Si: silicon with 1 C, 2 O and 2 H added, structure f8aeed by PBEsol -> energy from the start -7.58 eV